CuAl2-type Ta2Ni (space group I4/mcm) | HSE12s | density of states within about 0.4 eV of the Fermi energy: 0.713 states/eV per atom
intermetallic Mg4Rh2PtAu (space group #166) | r2SCAN | density of states within about 0.4 eV of the Fermi energy: 0.244 states/eV per atom
intermetallic La2PdZn (space group #11), v_La⁰ defect (next to 3 Pd and 4 Zn), supercell size: 32 atoms | r²SCAN+rVV10 | density of states within about 0.4 eV of the Fermi energy: 0.896 states/eV per atom
ZrV2B2 (zirconium vanadium boride) (space group #139), Nb_V defect, 1-in-10 replacement | PBEsol | density of states within about 0.4 eV of the Fermi energy: 0.507 states/eV per atom